{"formula": "OH-terminated α-cristobalite SiO2(101) with 4.9 single Si-OH groups per nm²", "case": "band of the C-C stretch of CH bonded to two C and Hf (2 modes per cell) at the reacting site after the step O-H* + HfCp(NMe2)3 → O-Hf(C5H5)(NMe2)2* + HNMe2, A_cell = 1.6 nm²", "xc": "DFT (PBEsol)", "remark": "such values missed their lab check in r2SCAN+rVV10; the product may have lower forms", "intensity-weighted band centre (harmonic) [cm^-1]": 1379}
{"formula": "H-passivated Si(111) surface with one H bonded to each top-layer Si", "case": "band of the rock of CH3 bonded to N (mixed with the rock of CH3 bonded to C; the higher in wavenumber of 2 such; 3 modes per cell) at the reacting site after the step Si-H* + Hf(NEtMe)4 → Si-Hf(NEtMe)3* + HNEtMe, A_cell = 1.2 nm²", "xc": "rev-vdW-DF2", "remark": "the product may have lower forms", "intensity-weighted band centre (harmonic) [cm^-1]": 1200}